Simulation summary

Pd₈SbP₂ (C2/m) (-1.5% biaxial strain parallel to (100)) was studied in DFT-LDA, where its mean density of states in a window of roughly ±0.4 eV centred on E_F equals 0.380 states/eV per atom.
Within GGA-PBEsol, SrCr₂NiF₈ (Cmmm) is found to have a mean density of states in a window of roughly ±0.4 eV centred on E_F of 0.446 states/eV per atom and a spin polarization ratio near the Fermi energy of 8.31 %.
Within r2SCAN+D3(BJ), TaSeS (R3m) (R3m atomic arrangement with 25% mixed pairs) is found to have a mean density of states in a window of roughly ±0.4 eV centred on E_F of 0.618 states/eV per atom and an E − E(R3m order, 15% unlike pairs) of -7.908 meV per atom.
Within r2SCAN meta-GGA, HfGa2-type TiAl₂ (+2% biaxial strain parallel to (001)) is found to have a mean density of states in a window of roughly ±0.4 eV centred on E_F of 0.423 states/eV per atom, an energy difference ΔE with respect to the unstrained lattice of 9.200 meV per atom and a mean in-plane stress σ_∥ (positive = tensile) of 4.569 GPa.
Within MS-PBEl, C₁₀H₆As₄O₄ (Fmmm) is found to have a mean density of states in a window of roughly ±0.4 eV centred on E_F of 0.056 states/eV per atom.
Within r2SCAN+rVV10, Sr₄Ru₂CoNiSi₄ (P1) is found to have a mean density of states in a window of roughly ±0.4 eV centred on E_F of 0.571 states/eV per atom and a ΔE relative to the I4̄2m configuration of 5.039 meV per atom.
Ni7Ge2Si2 (P3m1) (at 3 GPa) was studied in rSCAN, where its mean density of states in a window of roughly ±0.4 eV centred on E_F equals 0.490 states/eV per atom.
antimony arsenide (Imm2) was studied in r2SCAN+D3(BJ) (remark: doubtful), where its mean density of states in a window of roughly ±0.4 eV centred on E_F equals 0.108 states/eV per atom.